Computed values

crystal & space group & case & theory & remark & result \\
\hline
β-gallium sesquioxide & C2/m & Al_Ga-O_i complex, q = -2, 6-fold coordinated Ga site, host Ga–O bond lengths 1.94–2.08 Å & r²SCAN & - & Bader charge of O (one atom 0.6 Å from the defect's centre) -1.41 e; Bader charge of Ga (one atom 1.7 Å from the defect's centre) 1.97 e; Bader charge of Ga (one atom 2.0 Å from the defect's centre) 1.94 e; Bader charge of O (one atom 2.0 Å from the defect's centre) -1.34 e; Bader charge of O (mean over 2 atoms 2.5 Å from the defect's centre, the lower in value of 2 sorts there) -1.39 e; Bader charge of O (one atom 2.5 Å from the defect's centre, the higher in value of 2 sorts there) -1.30 e \\
clean (110) surface of NiAl & - & O atom (bonded to 2 H, and to Al of the surface) of intact adsorbed H2O, at a coverage of 1.08/nm² & r2SCAN on r2SCAN+rVV10 geometries & - & Bader charge of O (ground state) -1.36 e; Bader charge of O (with the core hole, counting its charge) -1.06 e; adsorbate's gain of Bader electrons with the core hole (which overstates the charge transfer) 0.54 \\
amorphous SiO2 surface with OH at an areal density of 4.1 nm⁻² & - & surface O atom (bonded to Si, and to Mo of the adsorbate; accepting an H bond from O; 0.6 Å below the adsorbate-free surface's top heavy atom) beside the adsorbed product of the step O-H* + O-Mo(NtBu)2(NMe2)* → (O)2Mo(NtBu)2* + HNMe2 (earlier: Mo(NtBu)2(NMe2)2 binds at O-H and loses NMe2 as HNMe2), at a coverage of 0.69/nm² & r2SCAN on r2SCAN+rVV10 geometries & one small patch, and a learned potential made the glass; the surface is metastable, as it has a lower form; the product may have lower forms & Bader charge of O (ground state) -1.44 e; Bader charge of O (with the core hole, counting its charge) -0.85 e \\
one oxygen atom introduced into the amorphous Ru50Ta50 structure & - & in one cell, at the highest saddle of the easiest endless path, with nearby atoms Ta 2.00, Ta 2.04, Ru 2.10 Å away & r²SCAN & a learned potential made the glass & Bader charge of O -1.25 e; rough partial volume of O 8.8 Å³; largest displacement of a host atom (one of Ru) 0.99 Å \\
c-diindium trioxide & - & N_O-H_i complex, charge 0, atom: O with 4 In at 2.11 to 2.28 Å, 2.8 Å from the defect & r²SCAN & - & Bader charge of O (ground state) -1.29 e; change in the Bader charge of O (from the perfect crystal) 0.00 e \\
m-hafnium(IV) oxide & - & point defect Zr_Hf, charge 0, atom: O with 2 Hf at 2.04 to 2.13 Å and 1 Zr at 2.06 Å, 2.1 Å from the defect & r²SCAN & - & Bader charge of O (ground state) -1.30 e; change in the Bader charge of O (from the perfect crystal) -0.01 e \\
clean amorphous InGaZnO4 & - & O atom (in CHO2; bonded to C, and to In of the surface) of reacted HCOOH (split into CHO2 (on In and Zn) and H (on O)), at a coverage of 0.86/nm² & r2SCAN on r2SCAN+rVV10 geometries & one small patch, and a learned potential made the glass; other products may be lower & Bader charge of O (ground state) -1.26 e; Bader charge of O (with the core hole, counting its charge) -0.72 e; adsorbate's gain of Bader electrons with the core hole (which overstates the charge transfer) 0.20 \\
hydroxylated α-Al2O3(0001) (15.3 bridging OH/nm²) & - & surface O atom (bonded to 4 Al; 2.2 Å below the surface's top heavy atom; one of 21 alike) & r2SCAN on r2SCAN+rVV10 geometries & - & Bader charge of O (ground state) -1.67 e; Bader charge of O (with the core hole, counting its charge) -0.96 e; range of the initial-state O 1s shifts over the like atoms (highest less lowest) 0.06 eV \\
4H-SiC & P63mc & interstitial O next to interstitial O, 4H polytype, charge -2, atom: O with 4 Si at 1.77 to 1.88 Å and 1 O at 2.30 Å, part of the defect & r²SCAN & - & Bader charge of O (ground state) -1.71 e \\
cubic yttrium sesquioxide & - & point defect V_Y, charge -3, on the Y site with 6 O at 2.28 Å, atom: O with 3 Y at 2.13 to 2.24 Å, 2.6 Å from the defect & r²SCAN & - & Bader charge of O (ground state) -1.42 e; change in the Bader charge of O (from the perfect crystal) 0.05 e \\
Ru(0001)-(2×2) with 0.25 ML of O in hcp sites & - & O atom (bonded to H and C; donating an H bond to O) of intact adsorbed CF3COOH, at a coverage of 0.99/nm² & r2SCAN on r2SCAN+rVV10 geometries & - & Bader charge of O (ground state) -1.20 e; Bader charge of O (with the core hole, counting its charge) -0.73 e; adsorbate's gain of Bader electrons with the core hole (which overstates the charge transfer) 0.59 \\
clean NiSi(010) surface (indexed in Pnma with b as the shortest axis) & - & O atom (in Cl3OW; bonded to W, and to Si of the surface) of reacted WOCl4 (split into Cl3OW (on Ni and Si) and Cl (on Si)), at a coverage of 0.89/nm² & r2SCAN on r2SCAN+rVV10 geometries & the thin slab distorts; the surface is metastable, as it has a lower form; other products may be lower & Bader charge of O (ground state) -1.31 e; Bader charge of O (with the core hole, counting its charge) -0.85 e; adsorbate's gain of Bader electrons with the core hole (which overstates the charge transfer) 0.74 \\
monoclinic HfO2(010) between TiN(001) electrodes with 3.7 more O per nm² & - & O atom (bonded to 3 Hf at 2.02 to 2.16 Å; 2.7 Å from the defect's centre; 4.4 Å into the monoclinic HfO2(010) from the electrode's outer plane) at C on O's site (2.2 Å into the monoclinic HfO2(010) from the electrode's outer plane) in a stack & r²SCAN & one small model of the interface & Bader charge of O (ground state) -1.30 e; gain of electrons on the atom with a core hole (in the bands within about 1 eV of the Fermi level) 0.00 \\
uncovered (111) face of copper & - & O atom (in O2; bonded to O, and to Cu of the surface) of reacted O3 (split into O2 (on Cu) and O (on Cu)), at a coverage of 1.14/nm² & r2SCAN on r2SCAN+rVV10 geometries & other products may be lower & Bader charge of O (ground state) -0.48 e; Bader charge of O (with the core hole, counting its charge) -0.36 e; adsorbate's gain of Bader electrons with the core hole (which overstates the charge transfer) 0.77 \\
bare Mo(110) & - & O atom (bonded to H and C, and to Mo of the surface) of intact adsorbed HCOOH, coverage 0.89 per nm² & r2SCAN on r2SCAN+rVV10 geometries & - & Bader charge of O (ground state) -1.22 e; Bader charge of O (with the core hole, counting its charge) -0.81 e; adsorbate's gain of Bader electrons with the core hole (which overstates the charge transfer) 0.56 \\
ZrO2(-111) (monoclinic, hydroxylated, bridging OH at 4.5 nm⁻²) & - & O atom (in Cl2HHfO; bonded to H and Hf, and to Zr of the surface) of the adsorbed product of the step O-HfCl3* + H2O → O-HfCl2(OH)* + HCl (earlier: HfCl4 binds at O-H and loses Cl as HCl), at a coverage of 0.75/nm² & r2SCAN on r2SCAN+rVV10 geometries & the product may have lower forms & Bader charge of O (ground state) -1.31 e; Bader charge of O (with the core hole, counting its charge) -0.84 e; adsorbate's gain of Bader electrons with the core hole (which overstates the charge transfer) 0.28 \\